When TlAgTe2 (space group #119) is calculated with revPBE+D3, the calculated band gap is 0.00 eV. As measured, TlAgTe2 (phase not stated) has a band gap of 0.6 eV.